DFT results

formula	space group	case	theory	unpaired-spin count for q = +1	unpaired-spin count for q = 0	unpaired-spin count for q = -1
TaRhSr2O6	I4/m, No. 87	tungsten at the tantalum position	r²SCAN with HSE06 band edges	0.00	1	0.00